At the HSE06 hybrid DFT level, monoclinic Mg2Pb5S5Se2 in Cm, monoclinic (on the lattice of Mg2Cd5S5Se2) shows a calculated band-gap energy of 1.25 eV.

According to HSE06 hybrid DFT, HfWN2 in P-6 (-1.6% biaxial strain in the (10-10) plane) has a calculated band-gap energy of 0.00 eV.

At the DFT-LDA level, tetragonal Al2CoMnPt2Ti2 in P-4m2, tetragonal shows a calculated band-gap energy of 0.00 eV.

At the DFT (PBEsol) level, trigonal Ag2SrTe2 in P-3m1, trigonal shows a calculated band-gap energy of 0.82 eV.